Calculated properties

formula  space group  method  remark  formation energy [eV/atom]
Zn₃Ga₅  R-3m, #166  r2SCAN  -  0.1
MgCdZn₄Te₆  P3m1, #156  WC  doubtful: it includes the strain energy of another functional's geometry  -0.5
MgPb4Se5  R3m  PBEsol  -  -0.5
La₃AsP  C2/m, #12  PBEsol  -  -1.2
Sc3Ti3Ru2Al4  I4/mmm  PBEsol  -  -0.5
TaCu  Pnma, #62  r2SCAN+SOC  -  0.2
Y₂ZnAl₃  P3m1, #156  PET-OMAD-S (machine-learned potential)  -  -0.5
Y₄Ru₃In  P4/mmm, #123  PET-OMat-S (machine-learned potential)  -  -0.3
BaTiP₂  R-3m, #166  r2SCAN+SOC  -  -1.1
TaRh  P4/mmm, #123  r2SCAN  -  -0.5
RhNiP  F-43m  PBEsol  -  -0.7
Ru₂PtAl₃  Cmmm, #65  PET-OMAD-S (machine-learned potential)  -  -0.9
2H-silver gallate  -  LDA  doubtful: it includes the strain energy of another functional's geometry  -1.5
CuPdZnGa  F-43m, #216  MACE-MPA-0 (machine-learned potential)  -  -0.3
Y2MnFe3Al4C2  Fmmm  PET-OMat-S (machine-learned potential)  -  -0.4
GaZn₅  P-3m1, #164  PET-MAD-S 1.6 (machine-learned potential)  -  0.0